First-principles data

Within HSE06-D3//r²SCAN+rVV10, B2H6 on Ge(100)-(2×1) with each dimer atom capped by a single H (molecular adsorption, coverage 0.78 nm⁻²) (remark: not checked against measurements) is found to have an adsorption energy (negative if bound) of -0.28 eV. I_P in zinc-blende InP (charge +2, defect conc. 1E20 cm-3, w/o free-carrier scattering) was studied in HSE06 (partly with r²SCAN force constants) + T-matrix and Boltzmann transport (remark: the same calculation in r2SCAN missed its lab check on dopants that give free carriers; the defect's scattering is probably a little low), where its mean phonon-defect scattering rate (0.5 THz) equals 0.10 ns⁻¹, its mean phonon-defect scattering rate (1 THz) equals 4.0 ns⁻¹, its mean phonon-defect scattering rate (1.5 THz) equals 100 ns⁻¹, its mean phonon-defect scattering rate (2 THz) equals 66 ns⁻¹ and its mean phonon-defect scattering rate (3 THz) equals 69 ns⁻¹.